Simulation summary

| compound | space group | case | functional | theoretical offset of the absorption edge above Eg [eV] | theoretical EP at the smallest direct gap [eV] | RI at 589 nm | double refraction for 589 nm light | observed |
|---|---|---|---|---|---|---|---|---|
| tungsten oxide (WO3) | P21/c, No. 14 | gap: own, wavelength: 589, thickness: 500 | r2SCAN meta-GGA | 0.56 | 0.00 | 2.39 | 0.185 | WO3 (phase not stated): refractive index = 2 (at 2000 nm, thin-film databook value) |